DFT results

compound, space group, system, functional, result
SnPd₇P₂, Fmmm, "Pt incorporated on the Pd sublattice (12-fold site), 1 of 21 replaced", r²SCAN, lattice constant a 5.610 angstrom; unit-cell edge length b 5.663 angstrom; unit-cell parameter c 19.57 angstrom; average nearest-neighbor distance at the 12-coordinate dopant site 2.861 angstrom; relative change in mean atomic volume 0.108 %
NbTi5C6, P2/m, -, r²SCAN, lattice constant a 5.331 angstrom; unit-cell edge length b 3.083 angstrom; unit-cell parameter c 7.543 angstrom
ZnCd₂SeTe₂, Cm, -, HSE, lattice constant a 14.67 angstrom; unit-cell edge length b 4.438 angstrom; unit-cell parameter c 6.289 angstrom; mass density 5.590 g/cc; ⟨d_NN⟩ 2.605 angstrom; angle between the a and c axes of the conventional cell 115.1 degrees
CaSnO₃ (calcium stannate), R3̄, "Ba incorporated on the Ca sublattice, 1 of 6 replaced", HSE, lattice constant a 5.536 angstrom; unit-cell parameter c 15.61 angstrom; average nearest-neighbor distance at the 6-coordinate dopant site 2.656 angstrom; relative change in mean atomic volume 3.005 %
AlGa₃In₂As₆, Pmm2, -, HSE, lattice constant a 4.113 angstrom; unit-cell edge length b 12.35 angstrom; unit-cell parameter c 5.830 angstrom
BeCd2SeTe2, I-4m2, "B substituting for Be, 1 in 5", r²SCAN, lattice constant a 4.261 angstrom; unit-cell parameter c 18.89 angstrom; average nearest-neighbor distance at the 4-coordinate dopant site 2.412 angstrom; relative change in mean atomic volume -0.206 %
PbSrSe₂, R3̄m, -, r²SCAN, lattice constant a 4.410 angstrom; unit-cell parameter c 21.66 angstrom
Zn₃Zr, P6₃/mmc, "Sc incorporated on the Zr sublattice, 1 of 6 replaced", r²SCAN, lattice constant a 5.844 angstrom; unit-cell parameter c 4.330 angstrom; average nearest-neighbor distance at the 12-coordinate dopant site 2.851 angstrom; relative change in mean atomic volume 0.015 %
PdNi5, P-6m2, -, r²SCAN, lattice constant a 2.551 angstrom; unit-cell parameter c 12.21 angstrom; mass density 9.646 g/cc; ⟨d_NN⟩ 2.455 angstrom; minimum interatomic distance 2.432 angstrom
ordered Mg₀.₄Cd₀.₂Zn₀.₄O, Imm2, "Cu incorporated on the Zn sublattice (site 1 of 2), 1 of 10 replaced", HSE, lattice constant a 3.317 angstrom; unit-cell edge length b 3.324 angstrom; unit-cell parameter c 22.95 angstrom; average nearest-neighbor distance at the 4-coordinate dopant site 1.978 angstrom; relative change in mean atomic volume -0.097 %
KCdCO3F, P-6c2, "Rb substituting for K, 1 in 6", r²SCAN, lattice constant a 5.139 angstrom; unit-cell parameter c 8.933 angstrom; average nearest-neighbor distance at the 9-coordinate dopant site 2.930 angstrom; relative change in mean atomic volume 0.924 %
Mo₅W₆Nb, Immm, -, r²SCAN, lattice constant a 4.478 angstrom; unit-cell edge length b 6.341 angstrom; unit-cell parameter c 13.47 angstrom
Nb₅Si₃ (pentaniobium trisilicide), Fmmm, "vanadium incorporated on the Si sublattice (10-fold site), 1 of 12 replaced", r²SCAN, lattice constant a 9.332 angstrom; unit-cell edge length b 9.328 angstrom; unit-cell parameter c 11.93 angstrom; average nearest-neighbor distance at the 10-coordinate dopant site 2.792 angstrom; relative change in mean atomic volume 0.775 %
Zn₂TiO₄ (zinc orthotitanate), Fd3̄m, "Al incorporated on the Zn sublattice, 1 of 8 replaced", r²SCAN, lattice constant a 8.407 angstrom; average nearest-neighbor distance at the 6-coordinate dopant site 1.935 angstrom; relative change in mean atomic volume -1.005 %
RhNb₁₅, Pm3̄m, -, r²SCAN, lattice constant a 6.560 angstrom
K2NaCoN6O12, Fm-3, -, HSE, lattice constant a 10.33 angstrom
InWTi₂, P4/mmm, -, r²SCAN, lattice constant a 3.294 angstrom; unit-cell parameter c 6.418 angstrom
C15 Ni₂Sc, -, "Hf incorporated on the Sc sublattice, 1 of 8 replaced", r²SCAN, lattice constant a 6.853 angstrom; average nearest-neighbor distance at the 16-coordinate dopant site 2.863 angstrom; relative change in mean atomic volume -0.051 %
Hf2Zr2Ti3N7, R3m, -, r²SCAN, lattice constant a 3.136 angstrom; unit-cell parameter c 53.55 angstrom
AlZnLa, Imm2, -, r²SCAN, lattice constant a 4.675 angstrom; unit-cell edge length b 7.764 angstrom; unit-cell parameter c 7.609 angstrom
ordered Cd₀.₇₅Hg₀.₂₅S₀.₇₅Se₀.₂₅, Cm, "Au incorporated on the Hg sublattice, 1 of 4 replaced", r²SCAN, lattice constant a 15.51 angstrom; unit-cell edge length b 4.187 angstrom; unit-cell parameter c 7.261 angstrom; average nearest-neighbor distance at the 4-coordinate dopant site 2.515 angstrom; relative change in mean atomic volume -0.960 %
hexagonal perovskite Nb₄Ba₅O₁₅, -, "Sc incorporated on the Nb sublattice (3-fold site), 1 of 4 replaced", r²SCAN, lattice constant a 5.801 angstrom; unit-cell parameter c 12.01 angstrom; average nearest-neighbor distance at the 3-coordinate dopant site 2.051 angstrom; relative change in mean atomic volume 1.282 %
K2LaRuO6, Fm-3m, "Rb substituting for K, 1 in 6", r²SCAN, lattice constant a 8.499 angstrom; average nearest-neighbor distance at the 12-coordinate dopant site 3.027 angstrom; relative change in mean atomic volume 0.398 %
RhTaBaO₆, P312, "Cl incorporated on the O sublattice, x_Cl = 5.56%", r²SCAN, lattice constant a 5.314 angstrom; unit-cell parameter c 5.813 angstrom; average nearest-neighbor distance at the 2-coordinate dopant site 2.539 angstrom; relative change in mean atomic volume 2.882 %